Computed values

With PBEsol ΔSCF on r2SCAN+rVV10 geometries, we obtain for a C atom (bonded to O and W; one of 5 alike) of intact adsorbed W(CO)6 on bare amorphous InGaZnO4 (coverage 0.86 per nm²) (remark: its lab check passed, but had no case like this; one small patch, and a learned potential made the glass; a bond of the surface opens; less sure, as electrons probably drifted into a level that the hole pulls down) a core-level C 1s binding energy (from the vacuum level of the adsorbate-free surface, calibrated to one measured line) of 293.02 eV.

Calculations on a C atom (bonded to O and 2 C, and to Mo of the surface) of intact adsorbed acetylacetone (enol) on pristine Mo(110) (coverage 0.89 per nm²) with RPBE ΔSCF on r2SCAN+rVV10 geometries (remark: its lab check passed, but had no case like this) yield a core-level C 1s binding energy (from the Fermi level, calibrated to one measured line) of 285.89 eV.

Calculations on a C atom (bonded to 3 H and C; one of 8 alike) of gaseous tetrakis(diethylamido)zirconium (Zr(NEt2)4) (isolated molecule) with r2SCAN ΔSCF on r2SCAN+rVV10 geometries (remark: its lab check passed, but lacked some of these elements) yield a core-level C 1s binding energy (from the vacuum level, calibrated to one measured line) of 289.95 eV, a core-level C 1s binding-energy shift (relative to C bonded to 4 H in gaseous CH4) of -0.89 eV, an initial-state part of the C 1s shift (relative to C bonded to 4 H in gaseous CH4) of 0.09 eV and a final-state (screening) part of the C 1s shift (relative to C bonded to 4 H in gaseous CH4) of -0.98 eV.

Calculations on a C atom (bonded to 2 H, O and C) of intact adsorbed EtOH on pristine GaAs (110) facet (coverage 0.74 per nm²) with r2SCAN ΔSCF on r2SCAN+rVV10 geometries (remark: its lab check passed, but had no case like this; less sure, as electrons probably drifted into a level that the hole pulls down) yield a core-level C 1s binding energy (from the vacuum level of the adsorbate-free surface, calibrated to one measured line) of 291.95 eV.

Calculations on a C atom (bonded to 3 H and Si; one of 3 alike) of gaseous fluorotrimethylsilane (SiMe3F) (isolated molecule) with PBEsol ΔSCF on r2SCAN+rVV10 geometries yield a core-level C 1s binding energy (from the vacuum level, calibrated to one measured line) of 290.19 eV and a core-level C 1s binding-energy shift (relative to C bonded to 4 H in gaseous CH4) of -0.65 eV.

With r2SCAN ΔSCF on r2SCAN+rVV10 geometries, we obtain for a C atom (in C8H11O2Si; bonded to 3 H and O; one of 2 alike) of reacted SiPh(OMe)3 (split into C8H11O2Si (on O) and CH3O (on Si)) on amorphous SiO2 after drying, with 1.4 free OH/nm² and exposed, strained Si centers (coverage 0.69 per nm²) (remark: its lab check passed, but had no case like this; one small patch, and a learned potential made the glass; the surface is metastable, as it has a lower form; other products may be lower) a core-level C 1s binding energy (from the vacuum level of the adsorbate-free surface, calibrated to one measured line) of 291.32 eV.

With PBEsol ΔSCF on r2SCAN+rVV10 geometries, we obtain for a C atom (in C6H18N3Si; bonded to 3 H and N; one of 6 alike) of reacted SiH(NMe2)3 (split into C6H18N3Si (on O) and H (on Ru)) on (2×2)-O/Ru(0001) (0.25 ML, hcp hollow) (coverage 0.99 per nm²) (remark: its lab check passed, but had no case like this; other products may be lower; the hole is probably overscreened in this small cell) a core-level C 1s binding energy (from the Fermi level, calibrated to one measured line) of 286.09 eV.

Calculations on a C atom (in C7H9Ru; bonded to H, 2 C and Ru; one of 4 alike) of the adsorbed product of the step N-H* + Ru(EtCp)2 → N-Ru(EtCp)* + EtCpH on β-Si3N4(0001) with 6.0 NH2 and 6.0 NH per nm² (coverage 0.67 per nm²) with r2SCAN ΔSCF on r2SCAN+rVV10 geometries (remark: its lab check passed, but had no case like this; the product may have lower forms) yield a core-level C 1s binding energy (from the vacuum level of the adsorbate-free surface, calibrated to one measured line) of 288.61 eV.

With PBEsol ΔSCF on r2SCAN+rVV10 geometries, we obtain for a C atom (bonded to 2 H, N and C; one of 4 alike) of gaseous tetrakis(ethylmethylamido)titanium (Ti(NEtMe)4) (isolated molecule) a core-level C 1s binding energy (from the vacuum level, calibrated to one measured line) of 290.78 eV and a core-level C 1s binding-energy shift (relative to C bonded to 4 H in gaseous CH4) of -0.06 eV.

Calculations on a C atom (in C3H9Si; bonded to 3 H and Si; one of 3 alike) of reacted SiMe3Cl (split into C3H9Si (on O) and Cl (with no bond to the surface)) on germanium (100) surface (2×1) whose dimers each carry one hydrogen atom and one OH group, with all the groups on the same side of the row (coverage 0.78 per nm²) with HSE06 ΔSCF on r2SCAN+rVV10 geometries (remark: its lab check passed, but had no case like this; other products may be lower) yield a core-level C 1s binding energy (from the vacuum level of the adsorbate-free surface, calibrated to one measured line) of 289.16 eV.

Calculations on a C atom (in C4H12NSi; bonded to 3 H and C; one of 2 alike) of the adsorbed product of the step Si-H* + SiH2(NEt2)2 → Si-SiH2(NEt2)* + HNEt2 on Si(100)-(2×1), with one H on each dimer atom (coverage 0.85 per nm²) with HSE06 ΔSCF on r2SCAN+rVV10 geometries (remark: its lab check passed, but had no case like this; the product may have lower forms) yield a core-level C 1s binding energy (from the vacuum level of the adsorbate-free surface, calibrated to one measured line) of 289.43 eV.

Calculations on a C atom (bonded to 3 H and O; one of 5 alike) of gaseous pentamethoxotantalum (Ta(OMe)5) (isolated molecule) with RPBE ΔSCF on r2SCAN+rVV10 geometries (remark: its lab check passed, but lacked some of these elements) yield a core-level C 1s binding energy (from the vacuum level, calibrated to one measured line) of 291.69 eV and a core-level C 1s binding-energy shift (relative to C bonded to 4 H in gaseous CH4) of 0.85 eV.

Calculations on a C atom (bonded to 2 H, and to 3 Ir of the surface) of intact adsorbed CH2 on Ir(111) with one fcc-bound O atom per four top-layer Ir atoms (2×2 periodicity) (coverage 0.98 per nm²) with PBEsol ΔSCF on r2SCAN+rVV10 geometries (remark: partly dissociated, with a bond stretched by over 18%; at best metastable, as a reacted form is lower) yield a core-level C 1s binding energy (from the Fermi level, calibrated to one measured line) of 284.43 eV.

Calculations on a C atom (in C3H8HfN; bonded to 3 H and C) of the adsorbed product of the step O-H* + (O)2Hf(NEtMe)2* → (O)3Hf(NEtMe)* + HNEtMe (earlier: Hf(NEtMe)4 binds at O-H and loses NEtMe as HNEtMe, then the grafted group loses NEtMe as HNEtMe to another O-H) on hydroxylated monoclinic HfO2(-111), with 2.3 terminal OH and 2.3 bridging OH per nm² (coverage 0.76 per nm²) with PBEsol ΔSCF on r2SCAN+rVV10 geometries (remark: its lab check passed, but had no case like this; the product may have lower forms) yield a core-level C 1s binding energy (from the vacuum level of the adsorbate-free surface, calibrated to one measured line) of 290.06 eV.

With PBEsol ΔSCF on r2SCAN+rVV10 geometries, we obtain for a C atom (in C10H9Ru; bonded to H and 2 C, and to Ru of the surface) of reacted RuCp2 (split into C10H9Ru (on Al and Ru) and H (on Ru)) on pristine RuAl (110) facet (coverage 1.00 per nm²) (remark: its lab check passed, but had no case like this; other products may be lower) a core-level C 1s binding energy (from the Fermi level, calibrated to one measured line) of 284.02 eV.

Calculations on a C atom (in C8H10O2Ru; bonded to O and Ru, and to 3 W of the surface; C-O 1.31 Å, C-Ru 2.03 Å, C-surface W 2.19 to 2.33 Å) of reacted tricarbonyl(2,3-dimethylbutadiene)ruthenium (split into C8H10O2Ru (on W) and CO (on W)) on pristine W(110) (coverage 0.88 per nm²) with RPBE ΔSCF on r2SCAN+rVV10 geometries (remark: its lab check passed, but had no case like this; other products may be lower) yield a core-level C 1s binding energy (from the Fermi level, calibrated to one measured line) of 284.88 eV.

With r2SCAN ΔSCF on r2SCAN+rVV10 geometries, we obtain for a C atom (in C2H5S; bonded to 2 H, C and S) of the adsorbed product of the step OH* + EtSH → SEt* + H2O on Y2O3(111) (bixbyite, hydroxylated, bridging OH: 3.1 nm⁻²) (coverage 0.52 per nm²) (remark: its lab check passed, but had no case like this; the product may have lower forms) a core-level C 1s binding energy (from the vacuum level of the adsorbate-free surface, calibrated to one measured line) of 289.67 eV.

Calculations on a C atom (in C3H9Si; bonded to 3 H and Si; one of 3 alike) of reacted SiHMe3 (split into C3H9Si (on Co) and H (on Co)) on bare Co(0001) (coverage 1.19 per nm²) with RPBE ΔSCF on r2SCAN+rVV10 geometries (remark: its lab check passed, but had no case like this; other products may be lower) yield a core-level C 1s binding energy (from the Fermi level, calibrated to one measured line) of 283.47 eV.

With PBEsol ΔSCF on r2SCAN+rVV10 geometries, we obtain for a C atom (in C3H7O; bonded to 3 H and C; one of 2 alike) of reacted acetone (turned into C3H7O (with H from the slab, on Si)) on Si0.5Ge0.5(100)-2×1 with 1 ML of H (one on every dimer atom) (coverage 0.82 per nm²) (remark: one random arrangement of the alloy; other products may be lower) a core-level C 1s binding energy (from the vacuum level of the adsorbate-free surface, calibrated to one measured line) of 289.36 eV.

Calculations on a C atom (bonded to 3 C and Ru; C-C 1.42 to 1.50 Å, C-Ru 2.23 Å) of gaseous (2,4-dimethylpentadienyl)(ethylcyclopentadienyl)ruthenium (Ru(EtCp)(dmpd)) (isolated molecule) with HSE06 ΔSCF on r2SCAN+rVV10 geometries (remark: its lab check passed, but lacked some of these elements) yield a core-level C 1s binding energy (from the vacuum level, calibrated to one measured line) of 290.22 eV and a core-level C 1s binding-energy shift (relative to C bonded to 4 H in gaseous CH4) of -0.62 eV.

Calculations on a C atom (bonded to O and 2 C; one of 6 alike) of gaseous tris(acetylacetonato)cobalt (Co(acac)3) (isolated molecule) with PBEsol ΔSCF on r2SCAN+rVV10 geometries yield a core-level C 1s binding energy (from the vacuum level, calibrated to one measured line) of 291.61 eV and a core-level C 1s binding-energy shift (relative to C bonded to 4 H in gaseous CH4) of 0.77 eV.

With r2SCAN ΔSCF on r2SCAN+rVV10 geometries, we obtain for a C atom (bonded to H, 2 C and Mg; one of 2 alike) of intact adsorbed MgCp2 on am-Al2O3 with a surface OH concentration of 7.2 per nm² (coverage 0.90 per nm²) (remark: its lab check passed, but had no case like this; one small patch, and a learned potential made the glass; the surface is metastable, as it has a lower form; partly dissociated, with a bond stretched by over 18%; a bond of the surface opens) a core-level C 1s binding energy (from the vacuum level of the adsorbate-free surface, calibrated to one measured line) of 287.91 eV.

Calculations on a C atom (bonded to 3 H and Ge; one of 4 alike) of gaseous tetramethylgermane (GeMe4) (isolated molecule) with r2SCAN ΔSCF on r2SCAN+rVV10 geometries yield a core-level C 1s binding energy (from the vacuum level, calibrated to one measured line) of 289.75 eV, a core-level C 1s binding-energy shift (relative to C bonded to 4 H in gaseous CH4) of -1.09 eV, an initial-state part of the C 1s shift (relative to C bonded to 4 H in gaseous CH4) of -0.01 eV and a final-state (screening) part of the C 1s shift (relative to C bonded to 4 H in gaseous CH4) of -1.08 eV.

Calculations on a C atom (bonded to O and Ru, and to Cu of the surface; one of 2 alike) of intact adsorbed tricarbonyl(1,3-cyclohexadiene)ruthenium on pristine Cu(111) (coverage 1.14 per nm²) with r2SCAN ΔSCF on r2SCAN+rVV10 geometries (remark: its lab check passed, but had no case like this; at best metastable, as a reacted form is lower) yield a core-level C 1s binding energy (from the Fermi level, calibrated to one measured line) of 285.97 eV.

Calculations on a C atom (bonded to 2 H, C and Si) of gaseous trichloro(propyl)silane (Si(nPr)Cl3) (isolated molecule) with r2SCAN ΔSCF on r2SCAN+rVV10 geometries yield a core-level C 1s binding energy (from the vacuum level, calibrated to one measured line) of 290.61 eV, a core-level C 1s binding-energy shift (relative to C bonded to 4 H in gaseous CH4) of -0.23 eV, an initial-state part of the C 1s shift (relative to C bonded to 4 H in gaseous CH4) of 0.98 eV and a final-state (screening) part of the C 1s shift (relative to C bonded to 4 H in gaseous CH4) of -1.21 eV.